rSCAN gives the Cr-W compound CrW3 (Immm) (remark: doubtful: it includes the strain energy of another functional's geometry) a formation enthalpy of 0.13 eV atom⁻¹.
When AlAs (cubic, F-43m) is measured, the formation enthalpy is -116.3 kJ/mol (298 K). r2SCAN gives NiAs-type aluminum arsenide (P6_3/mmc) a formation enthalpy of -0.32 eV atom⁻¹.
HSE06 predicts that NaAgCdSeS (P3m1) ((3,3) superlattice) has a formation enthalpy of -0.70 eV atom⁻¹.
AM05 predicts that AgIn3SbAsSe2 (Pmm2) ((1,1) superlattice) (remark: doubtful: it includes the strain energy of another functional's geometry) has a formation enthalpy of -0.26 eV atom⁻¹.
PET-OMAD-S (machine-learned potential) gives the W-Sn compound W3Sn (Pm-3n) a formation enthalpy of 0.34 eV atom⁻¹.
rMS-RPBEl gives the Hf-Sn-Pb compound HfSnPb (Amm2) ((1,1) superlattice) (remark: doubtful: it includes the strain energy of another functional's geometry) a formation enthalpy of -0.09 eV atom⁻¹.
MACE-MPA-0 (machine-learned potential) gives MnP-type PdSn a formation enthalpy of -0.53 eV atom⁻¹.
PBEsol gives the Ti-Cd-Au compound Ti2CdAu (Pmm2) ((3,3) superlattice) a formation enthalpy of -0.25 eV atom⁻¹.